Simulation summary

- amorphous ternary oxide containing indium and zinc in a mole ratio of 1 to 5, O atom (bonded to 1 In and 3 Zn; 2.79 Å from the defect) at an O vacancy with one H 4.0 Å away (charge -1; as H on metal; the missing O was bonded to 4 Zn; the metals nearest to the vacant site are In at 1.9 Å, Zn at 2.0 Å, Zn at 2.0 Å, Zn at 2.0 Å and In at 3.2 Å): LAK on r2SCAN geometries (remark: such values missed their lab check; a learned potential made the glass; it may ionize in a larger cell; metals trap two of the electrons, and in HSE06 such forms are almost never as stable as charge +1) ¹⁷O quadrupole coupling C_Q (eQV_zz/h) -2.09 MHz
- the gas-phase ligand exchange AlH(C2H5)(CH3) + Zn(C2H5)2 → AlH(C2H5)2 + Zn(C2H5)(CH3): collision-limit rate theory on ωB97M-V//ωB97X-D3(BJ) (remark: not checked against measurements; no saddle was found, and the real rate may be far lower) common logarithm of an upper bound on the high-pressure-limit reaction probability per collision at 100 °C -0.3, common logarithm of an upper bound on the high-pressure-limit reaction probability per collision at 200 °C -0.3, common logarithm of an upper bound on the high-pressure-limit reaction probability per collision at 300 °C -0.3, common logarithm of an upper bound on the high-pressure-limit reaction probability per collision at 400 °C -0.3
- amorphous In-Ga-Zn oxide (In:Ga:Zn = 3:2:1), O atom (bonded to 3 In and 1 Zn at 2.09 to 2.19 Å), defect-free, quenched sample 4: LAK on r2SCAN geometries (remark: such values missed their lab check; a learned potential made the glass) ¹⁷O quadrupole coupling C_Q (eQV_zz/h) -2.40 MHz
- bare Rh(111), ordered monolayer of the amine C6H7N (R-NH2 → RNH2*, R = phenyl): optB88-vdW on rev-vdW-DF2 geometries (remark: this kind of calculation missed its lab check; at one density or more, not every molecule is bonded to the surface) surface density that minimises the energy per adsorbed molecule (3.22, 4.02 and 4.6 compared) 3.22 molecules/nm²
- InAlP2 (P-4m2) doped with silicon to 3.4×10²⁰ cm⁻³ (3.12% of the indium sites), ordered alloy, periodically repeated neutral dopants, lattice constants fixed at the undoped r2SCAN values, no SOC: TASK on r2SCAN geometries (remark: not checked against measurements) Γ→Z conduction valley energy at fraction 0.21 relative to the conduction band edge (undoped host) 0.109 eV, doped-minus-undoped energy of the conduction valley at 0.21 of the way from Γ to Z relative to the conduction band edge 0.007 eV, conduction valley energy at R relative to the CB edge, undoped host 0.103 eV, shift on doping of the R conduction valley relative to the conduction band minimum 0.027 eV
- Mg at the coincidence interface of Cu(111) with W(110), one solute atom per 1.11 nm², matched at 10:8 surface cells, rotated by 5.3°, W strained by -0.3% and -2.3%: RPBE (remark: the same calculation in r2SCAN missed its lab check; an idealized interface, with no sites tried inside the W; the conductor would break within itself first) Rice-Wang change in work of separation per solute atom, solute on the W fracture surface (negative if embrittling) -0.16 eV
- oxygen-vacancy–hydrogen complex near the interface of HfO2-capped GaN(0001), 0.8 Å from the Ga-face GaN (0001) interface (interface 1) into the amorphous HfO2: HISS (remark: one site in one model; includes a wider rearrangement of the stack; not checked against measurements) hydrogen binding energy (positive when bound, relative to the free atom) for a charge-conserving reaction at q = +1 3.67 eV, hydrogen binding energy (positive when bound, relative to the free atom) for a charge-conserving reaction at q = 0 0.93 eV, hydrogen binding energy (positive when bound, relative to the free atom) for a charge-conserving reaction at q = -1 2.80 eV, energy released on binding a free H atom with the Fermi level at the bottom of the GaN conduction band 2.06 eV
- interfacial boron interstitial in coincidence-matched CoSi2(111)/Ru(0001) with the CoSi2 slab terminated by Si, one solute atom per 0.86 nm², with Ru strained 2% and 2% to fit a 7:13 surface-cell match at 5.2° rotation: r2SCAN meta-GGA (remark: not checked against measurements; an idealized interface, with no sites tried inside the Ru; it's nearly two separate defects in one place; it has slipped into the other material's first layer) segregation energy from its most stable form, which pushes one Co off its site into an interstice, in bulk CoSi2 (negative if bound) (most stable site) -1.12 eV
- As1 Ga1 (F-43m, cubic), interstitial Cu atom at the As-type core of a perfect 60-degree dislocation, Burgers vector 1/2⟨110⟩, line along ⟨110⟩, glide plane (111), core structure: glide set, with a 5/7 ring and a single period, one defect per 16.0 Å of line: r2SCAN meta-GGA (remark: this method missed its lab check in Si; includes the potential of a charged line, which depends on the cell) binding energy to the dislocation in charge state +1 (positive = attractive) 1.33 eV
- α-Al2O3 (R-3c), Te on O's site, net spin 0 μB at charge 0 and 1 μB at charge -1: HISS (remark: one charge is never the lowest (negative U); one vibration describes it poorly; from an extrapolated curve; such barriers missed their lab check, and real ones can be far lower) Eb,n (classical, CC diagram, q = 0 before capture) 0.60 eV, non-radiative electron-capture barrier by Marcus theory, starting from charge state 0 0.48 eV, Marcus-theory energy barrier to hole capture, initial charge -1 2.47 eV
- amorphous InGaZnO4 (cooled at 270 K/ps), O atom (bonded to 2 In and 1 Ga; 3.19 Å from the defect) at an O vacancy with one H 2.3 Å away (charge -1; as H on metal; the missing O was bonded to 2 In and 2 Zn; the metals nearest to the vacant site are Zn at 1.6 Å, In at 1.8 Å, Zn at 1.9 Å, In at 2.3 Å and Ga at 3.4 Å): HSE06 on r2SCAN geometries (remark: such values missed their lab check; a learned potential made the glass; it may ionize in a larger cell; metals trap two of the electrons, and in HSE06 such forms are almost never as stable as charge +1) ¹⁷O quadrupole coupling C_Q (eQV_zz/h) 4.75 MHz
- (10-10) surface of β-Si3N4 terminated by NH2 (4.5 nm⁻²) and NH (4.5 nm⁻²), etch step (*N)SiF3 + HF(g) + H2O(g) → *NH + H2O(g) + SiF4(g) (HF breaking the last Si-N back bond, with H2O as the proton's relay; once the site has reacted with 2 HF; the site also has a dative bond to *NH2), simulation cell of 1.32 nm²: r2SCAN+rVV10 Δμ⊥ per cell (outward positive, post-step minus pre-step surface, any gas product gone) 0.22 e Å
- O_i defect in amorphous In-Ga-Zn oxide, cation ratio In:Ga:Zn = 2:1:1, site whose relaxed geometry at charge 0 is a peroxide anion, cation neighbors In at 2.12 and 2.22 Å for one O, Zn at 2.01 Å and In at 2.16 Å for its partner: r2SCAN meta-GGA (remark: a learned potential made the glass; not checked against measurements, and a related check on crystals missed; a single hole may be bound too weakly; one site in one model) acceptor level (0/-) below Ec -0.06 eV, double acceptor level (-/2-) below Ec 0.45 eV, acceptor level (0/-) above Ev 1.24 eV
- anatase TiO2 (I41/amd), Co on Ti's site, charge 0, spin 1/2, about C2v symmetry: r2SCAN on HSE06 geometries (remark: a lower, rearranged state exists) N↑ − N↓ summed over all Co atoms 0.80 electrons, N↑ − N↓ summed over all O atoms 0.20 electrons, N↑ − N↓ summed over all Ti atoms 0.00 electrons
- adsorbed Cr monomer at a type-B step (triangular microfacet) on Hf(0001): transition-state theory on r2SCAN+rVV10 with PBEsol's prefactor (remark: this method missed its lab check on barriers; the slab's magnetism may be an artefact) step-edge diffusion hop rate per path along the lower side of the step at 25 °C 1.4e+08 s⁻¹, step-edge diffusion hop rate per path along the lower side of the step at 100 °C 9.9e+08 s⁻¹, step-edge diffusion hop rate per path along the lower side of the step at 250 °C 9.2e+09 s⁻¹, step-edge diffusion hop rate per path along the lower side of the step at 400 °C 3.2e+10 s⁻¹
- O vacancy near the interface of HfO2/SiO2 on Si(110), SiO2 side of interface 1 between the upper Si(110) surface and amorphous SiO2, depth 1.2 Å, site coordinated to 2 Si: r2SCAN meta-GGA (remark: one site in one model; shallow levels aren't counted; the defect moves or rebonds away from this site) thermodynamically stable charge state across the entire band gap of Si 0.00 e
- zinc blende Zn0.67Mg0.33O doped with 4.17% Be on the cation sites, zero pressure, one Zn30Mg16Be2O48 SQS: r2SCAN+rVV10 mean atomic charge of Zn from Bader analysis 1.26 e, mean atomic charge of Mg from Bader analysis 1.73 e, mean atomic charge of Be from Bader analysis 1.76 e, mean atomic charge of O from Bader analysis -1.44 e
- monoclinic HfO2, In_{Hf}-Lu_{Hf} associate, charge -1, spin 1/2, about C1 symmetry, nucleus: Lu with 7 O at 2.15 to 2.30 Å, part of the defect, 2.23 Å from the atom with the most spin: DD-PBE0 on HSE06 geometries (remark: this charge is never the stable one; the isotropic part lacks core polarization) ¹⁷⁵Lu isotropic hyperfine parameter a -33.1 MHz, anisotropic ¹⁷⁵Lu hyperfine constant b (A∥ = a + 2b) 1.26 MHz
- diamond cubic Si (Fd-3m), Ga on Si's site next to S on Si's site, net spin 0 μB at charge +1 and 1 μB at charge 0: DD-r2SCAN configuration-coordinate difference ΔQ between the q = +1 and q = 0 equilibrium geometries 0.94 amu^½ Å, peak atomic displacement for the +1/0 charge-state pair 0.07 angstrom
- interstitial F in amorphous In-Ga-Zn oxide (In:Ga:Zn = 5:1:3), mean over sites: DD-PBE0 + transition-state theory with r2SCAN prefactors (remark: a learned potential made the glass; not checked against measurements; a lower hop is often missed; one hop doesn't show how mobile it is) log10 Γ for the lowest-barrier hop of F to another site, Γ in s⁻¹, q = -1, 100 °C 0.1, log10 Γ for the lowest-barrier hop of F to another site, Γ in s⁻¹, q = -1, 250 °C 3.8, log10 Γ for the lowest-barrier hop of F to another site, Γ in s⁻¹, q = -1, 400 °C 5.9
- the aqueous cleavage of the Zr-O bond of Zr(OH)3-OZr(OH)3 (a cluster model of ZrO2) by HF2⁻, no further explicit waters, etchant at 1 mol/L, a path on which the metal first binds the new group: ωB97M-V/C-PCM//B3LYP-D4 (remark: this method missed its lab check; includes the metal's uptake of water; the metal may hold too few waters; with so few waters the separated reactants lie too high, so the etchant seems too reactive; forms with a further bridge, which can be much lower, were left out) ΔG of the reactant complex vs. separated reactants (25 °C) -1.8 kJ/mol, G_rel of the Zr–F bond-forming, H-transfer transition state TS1 (25 °C, zero at separated reactants) -5.4 kJ/mol, Gibbs free energy of the first intermediate (bond intact, new non-water ligand on the metal) relative to the separated reactants at 25 °C -60.1 kJ/mol, ΔG(separated reactants → transition state 2) for forming the Zr–F bond at 25 °C -57.8 kJ/mol, Gibbs free energy change at 25 °C from the separated reactants to the second intermediate, with the bond intact and a new non-water ligand on the metal center -146.3 kJ/mol, Gibbs energy ΔG of transition state 3 (hydrogen transfer step) with respect to infinitely separated reactants at 25 °C -73.0 kJ/mol
- bare MgO(100), N atom (bonded to 2 C and Zr) of intact adsorbed Zr(NMe2)4, coverage 0.71 per nm²: HSE06 ΔSCF on r2SCAN+rVV10 geometries (remark: its lab check passed, but had no case like this) N 1s binding energy (referenced to the vacuum level of the adsorbate-free surface, calibrated to one measured line) 401.88 eV
- rhombohedral BaTiO3 (R3m, rhombohedral), Pt_{Ba} center, under the most favourable growth conditions for the dopant, Δμ_Pt = 0 eV and Δμ_Ba = -5.79 eV relative to the elemental phases: r2SCAN with HSE06 band edges (remark: not converged with the cell's size; not checked against measurements) formation energy at the VBM for charge state +3 -1.35 eV
- Al3 N4 Y1 (Cm, monoclinic), Pd_{Y} center, ordered alloy: DD-RSH-CAM (remark: a charge may not be stable; a further charge may be stable) lowest value of q among the stable charge states -3 e